Calculated properties

SrTe2 (I4/mcm), (100) surface, 10.4 Å film / WC / electron affinity (EA) 3.8 eV